Computed values

formula & space group & method & remark & E$_f$ [eV/atom] \\
\hline
orthorhombic CH$_3$SiNO & Pnma & rVV10 & - & -0.38 \\
hexagonal Cu$_2$Ag & P6$_3$/mmc & MS-PBEl & - & 0.19 \\
tetragonal Y$_2$ScBN$_4$ & I$\bar{4}$m2 & r²SCAN & - & -1.04 \\
Ba2Sr2SnGeS8 & Pm & r²SCAN & - & -1.67 \\
WMn2AlB4 & Pmmm & GGA-PBEsol & - & -0.41 \\
trigonal Ba$_2$PbScTi$_2$O$_9$ & P$\bar{3}$m1 & mBEEF & - & -3.00 \\
Hg2Mg3Te5 & R3m & GGA-PBEsol & - & -0.54 \\
Be2Ge2P3As & C2 & r²SCAN & - & -0.31 \\
orthorhombic CsRbZnH$_4$ & Cmcm & rVV10 & doubtful: it includes the strain energy of another functional's geometry & -0.17 \\
tetragonal MoNi$_2$Cu & I4/mmm & MACE-MPA-0 (machine-learned potential) & - & 0.06 \\
orthorhombic Ta$_6$CrOsRu$_4$ & Immm & HSE06 & - & -0.40 \\
BaAuO2 & Cmmm & SevenNet-0 (machine-learned potential) & - & -1.43 \\
BeHgZn2S4 & R3m & r²SCAN & - & -0.77 \\
trigonal KNaPH & P3m1 & LDA & doubtful: it includes the strain energy of another functional's geometry & -0.37 \\
HgZn2SeTe2 & P3m1 & GGA-PBEsol & - & -0.32 \\
hexagonal W$_3$Te$_4$ & P6$_3$/m & r2SCAN+SOC & doubtful: it includes the strain energy of another functional's geometry & 0.30 \\
La2P & I4/mmm & GGA-PBEsol & - & -1.00 \\
BaAsO3 & Fm-3m & r²SCAN & - & -2.06 \\
tetragonal BaLaMnO$_4$ & I4mm & MS-PBEl & doubtful: it includes the strain energy of another functional's geometry & -2.67 \\
tetragonal ordered CdSnS$_{0.5}$Te$_{1.5}$ & P4/mmm & r²SCAN & - & -0.35 \\
HfCuSn & P63/mmc & RPA@r2SCAN & - & -0.31 \\
trigonal Si$_4$CGe$_3$ & P3m1 & LDA & doubtful: it includes the strain energy of another functional's geometry & 0.29 \\
trigonal Zr$_3$S$_2$Te$_4$ & P3m1 & RPA@r2SCAN & - & -1.26 \\
hexagonal SrMgGa$_4$ & P$\bar{6}$m2 & vdW-DF-cx & - & -0.40 \\